Calculated properties

Formula  Space group  Case  Functional  Remark  Result
amorphous In-Ga-Zn oxide (In:Ga:Zn = 1:4:1)  -  O atom (bonded to 1 In, 2 Ga and 1 Zn; 3.06 Å from the defect) at interstitial H (charge -1; as H on metal; nearest metals Zn at 1.7 Å, Zn at 1.7 Å, Ga at 2.6 Å, Ga at 3.1 Å and In at 3.3 Å)  LAK on r2SCAN geometries  such values missed their lab check; a learned potential made the glass; usually not the lowest form at this charge  ¹⁷O QCC (C_Q) 2.45 MHz
unsupported r-HfO2(111) film (R3, 5 cation layers)  -  indexed on a 5.1 × 5.1 × 5.1 Å cell, 1 HF adsorbed on each face per 44 Å² cell, faces labelled by the as-cut polarization  LDA on r2SCAN+rVV10 geometries  not checked against measurements; the film left that phase as it relaxed, and what it became depends on the search  surface excess energy per unit area relative to the parent crystal and gaseous HF at 0 K, averaged over both sides 0.248 J m⁻²; E − E_ref (ref.: bulk monoclinic P21/c with isolated HF at 0 K) 251.2 meV per cation
gaseous RuOBr4  -  name: tetrabromooxoruthenium  G0W0@ωB97X-D3(BJ)//ωB97X-D3(BJ)  not checked against measurements  BE of occupied level 13 (levels counted from the highest, degeneracies grouped) 24.7 eV; BE of occupied level 14 (levels counted from the highest, degeneracies grouped) 30.6 eV
Co-doped Σ3 (111)[1-10] symmetric tilt grain boundary of fcc Ir  -  areal solute density 1/0.77 nm⁻²  r²SCAN  not checked against measurements  surface segregation energy from a substitutional site in bulk Ir, solute at its most stable site on either fracture surface (negative if bound) -0.29 eV
(10-10)-oriented AlN whose outermost Al atoms each carry one OH and whose outermost N atoms each carry one H  -  Si atom (in Cl5Si2; bonded to 2 Cl and Si, and to O of the surface) of the adsorbed product of the step O-H* + Si2Cl6 → O-Si(SiCl3)Cl2* + HCl (SiCl3 = trichlorosilyl), areal coverage of 1.08 per square nanometer  r2SCAN+rVV10  the surface is metastable, as it has a lower form; the product may have lower forms  minimum bond distance r_min(Si–Cl) 2.06 Å; maximum bond distance r_max(Si–Cl) 2.07 Å; bond distance R(Si–Si) 2.35 Å; adsorbate–surface Si–O bond length 1.59 Å; vertical distance above the highest heavy atom of the adsorbate-free surface 1.5 Å
GaSb (F-43m) with Ge on 6.25% of the Ga sites (1.1×10²¹ cm⁻³)  -  periodic array of neutral dopants, at the undoped r2SCAN+rVV10 lattice, no spin-orbit coupling  TASK on r2SCAN geometries  not checked against measurements  conduction valley offset ΔEL from the band edge (undoped host) 0.225 eV; change in L-valley energy upon doping, measured from the conduction band edge 0.154 eV; Ec(0.81 ΓX) − E_CBM in the undoped host 0.683 eV; (EΔ − Ec)_doped − (EΔ − Ec)_undoped for the conduction valley at k = 0.81 ΓX 0.005 eV
ZrO2/SiO2 on Si(001)  -  Si dangling bond (backed by three Si) (charge 0; spin moment 1 μB; 0.7 Å into the Si from the Si/SiO2 interface at the channel's lower face; nearest its centre are Si at 0.0 Å, Si at 2.3 Å and Si at 2.3 Å) in a stack  PBEsol on HSE06 geometries  atoms' shifts narrowly missed their lab check; one small model of the interface  Si 2p ΔBE due to the defect (initial state, single atom, r = 0.0 Å from the defect centre) 0.26 eV; defect-induced Si 2p BE shift without final-state effects (mean of 2 atoms 2.3 Å from the defect center) 0.08 eV; Si 2p ΔBE due to the defect (initial state, single atom, r = 2.4 Å from the defect centre) -0.03 eV; defect-induced Si 2p BE shift without final-state effects (mean of 2 atoms 3.4 Å from the defect center) 0.04 eV; O 1s ΔBE due to the defect (initial state, single atom, r = 3.5 Å from the defect centre) -0.03 eV; defect-induced O 1s BE shift without final-state effects (mean of 2 atoms 3.6 Å from the defect center) -0.04 eV
bare Co(0001) surface  -  surface Co atom (bonded to H and 9 Co; 0.1 Å above the adsorbate-free surface's top heavy atom) beside intact adsorbed SiH(NMe2)3, areal coverage of 1.19 per square nanometer  r2SCAN ΔSCF on r2SCAN+rVV10 geometries  its lab check passed, but had no case like this; its calibration, in a metal, may not carry over; at best metastable, as a reacted form is lower; about the mean of a spin-split line  Co 2p3/2 binding energy (referenced to the Fermi level, calibrated to one measured line) 778.30 eV
reaction Ni(EtCp)2* → Ni(EtCp)* + (EtCp)* on Ni/Si-terminated NiSi(111) precovered with 3.9 I per nm²  -  lateral cell area: 1.54 nm²  harmonic transition-state theory on optB88-vdW//rev-vdW-DF2  the same calculation in rev-vdW-DF2 missed its lab check on clean surfaces' barriers; the barrier may be too high, as the path starts above the reactants' lowest state; may be too fast, as any rise to the separated fragments isn't counted  log10 of the forward rate constant in s⁻¹ at 200 °C -1.9; log10 of the forward rate constant in s⁻¹ at 300 °C 0.6; log10 of the forward rate constant in s⁻¹ at 400 °C 2.3
reaction AlH2(iPr-amd)* → AlH2* + iPr-amd* on Al/Cu-terminated η2-CuAl(001) (axes b < c < a)  -  iPr-amd: N,N'-diisopropylacetamidinate  harmonic transition-state theory on optB88-vdW//rev-vdW-DF2  the same calculation in rev-vdW-DF2 missed its lab check on barriers; the barrier may be too low, as DFT didn't follow the whole path  log10 of the forward rate constant in s⁻¹ at 200 °C 4.9; log10 of the forward rate constant in s⁻¹ at 300 °C 6.3; log10 of the forward rate constant in s⁻¹ at 400 °C 7.3; lg(k_rev/s⁻¹) at 300 °C, site-normalised, unit coverages 5.2; base-10 logarithm of the reactive sticking coefficient at 300 °C 0.0
TiN(111), with a full layer of NH in the places of the next N  -  Hf atom (bonded to 4 Br, and to 3 N of the surface) of intact adsorbed HfBr4, coverage 1.08 per nm²  PBEsol ΔSCF on r2SCAN+rVV10 geometries  its lab check passed, but had no case like this; an idealized termination; its calibration, in a metal, may not carry over; less sure for a transition metal in a compound  Hf 4f7/2 binding energy (referenced to the Fermi level, calibrated to one measured line) 16.27 eV
oxygen vacancy (V_O) in amorphous indium tin zinc oxide with In:Sn:Zn = 1:1:1  -  averaged over sites, EF = CBM, ½O2 reference  HSE06 (relaxed in HSE06)  a learned potential made the glass; not checked against measurements; some of its traps are shallow in r2SCAN, and may ionise in a larger cell  ΔEf (charge 0) 3.34 eV
α-cristobalite SiO2(101) surface with 4.9 single silanol groups/nm²  -  reaction Al-O-H* + AlMe3 → Al-O-AlMe2* + CH4 (next cycle's ligand exchange; following O-H* + AlMe3 → O-AlMe2* + CH4 and then O-AlMe2* + H2O → O-AlMe(OH)* + CH4 and then O-AlMe(OH)* + H2O → O-Al(OH)2* + CH4; the grafted Al is bonded to one O and one OH of the surface), lateral cell size 1.63 nm²  r2SCAN+rVV10  the reference surface relaxed to a lower form; the starting fragment isn't quite the equation's; charges from the smooth valence density  q_Bader(reacting Al) at the TS 2.33 e; q_Bader(reacting C) at the TS -0.63 e
Si(100)-(2×1), with one OH and one H on each dimer, and every OH on the same side of the row  -  reaction O-H* + Zr(NMe2)4 → O-Zr(NMe2)3* + HNMe2 (first ligand exchange), 1.18 nm² cell  HSE06-D3(BJ)//r2SCAN+rVV10 with a ωB97M-V cluster correction  not checked against measurements  E_ads before reaction (negative = bound) -1.33 eV
NbN(100) from a bare start, with 7.7 N per nm² substituted, each by 3 F  -  A = 0.78 nm² per surface cell  r2SCAN+rVV10  a rebuilt layer, which a real surface needn't reach; r2SCAN+rVV10's magnetism here may be an artefact; the slab may be too thin  vacuum level relative to the Fermi level 5.91 eV; change in work function from the unmodified surface 2.73 eV
4H-SiC  P63mc  O on C's site next to Si on C's site, 4H polytype, charge +1, spin 1/2, on the hexagonal site of C and the quasi-cubic site of C, about Cs symmetry, nucleus: Si with 4 C at 1.86 to 1.90 Å, 3.1 Å from the atom with the most spin, mean of 2 alike  PBEsol on HSE06 geometries  this charge is never the stable one  local spin population from Voronoi analysis 0.010 electrons
O4SiZr  I4_1/amd  migration of the C_O–V_O pair, path: the lowest for long-range travel, charge -2  r²SCAN  a rival form or path lies close; not checked against measurements  activation energy for migration under hydrostatic strain, volume change -1.5% 3.768 eV; activation energy for migration under hydrostatic strain, volume change +1.5% 4.212 eV; migration energy at -2% biaxial strain in the (001) plane 3.203 eV; migration energy at +2% biaxial strain in the (001) plane 4.658 eV; diffusion barrier for the most favourable orientation under uniaxial [100] loading, strain -1% 3.829 eV; diffusion barrier for the most favourable orientation under uniaxial [100] loading, strain +1% 4.180 eV
SeMoS/SMoSe bilayer of Janus MoSSe in the AbA BcB configuration  -  +2% equibiaxial strain, bottom-up stacking notation, uppercase anions  r2SCAN+rVV10  not checked against measurements  electron transfer between the layers (positive when the upper layer gains electrons) 2.27 ×10¹² cm⁻²
clean aluminum (111) surface  -  ordered monolayer of the alkyne C20H38 (R-C≡CH → RCC* + ½ H2, R = octadecyl), areal density 4.15 nm⁻², 2-molecule supercell  BEEF-vdW on rev-vdW-DF2 geometries  not checked against measurements; a thicker slab binds a little more weakly  grafting energy per molecule from the vapour onto the ungrafted surface (favourable when negative) -1.63 eV
pristine Mo(110)  -  band of the rock of CH3 bonded to three Mo (the higher in wavenumber of 2 such; one mode per cell) at the reacting site before the step Me* → CH2* + H* (earlier: Me is adsorbed alone), A_cell = 1.1 nm²  r2SCAN+rVV10  such values missed their lab check in r2SCAN+rVV10  ν̃_harm 594 cm^-1; ν̃_harm with H replaced by ²H 444 cm^-1
bixbyite In2O3  -  C_O center  HSE06  this charge state isn't settled  dNN(C–O) at q = +6 1.27 Å; displacement of C from the lattice site in charge state +6 1.59 Å
GaP  F-43m  recoiling P atom, bonded to 4 Ga, 144-atom cell at 0 K, kicked along [0.17 -1 0.01], 48° from pointing at a bonded neighbour, on a line that passes 1.6 Å from the Ga atom 4.2 Å ahead  r2SCAN molecular dynamics  not checked against measurements; from the kinematics of one head-on collision with a free atom  kinematic threshold energy Eth of incident Xe ions for any lasting lattice damage 26.5 eV; threshold electron energy for any lasting knock-on damage 194 keV
alpha-Al2O3  -  Mg_Al-Zn_Al associate, charge 0, spin 1, about C1 symmetry, nucleus: O with 3 Al at 1.86 to 1.95 Å and 1 Zn at 2.07 Å, 2.55 Å from the atom with the most spin  r2SCAN on HSE06 geometries  the sign means little, as η is near 1  ¹⁷O quadrupolar coupling constant CQ -2.65 MHz
glassy Ga2O3  -  Ga atom (bonded to 4 O at 1.83 to 1.88 Å) (the higher in coupling of 2 such), sample 6, generated by quenching, no defect introduced  r²SCAN  such values missed their lab check; a learned potential made the glass  C_Q (e²qQ/h) of ⁷¹Ga 10.4 MHz; ηQ 0.50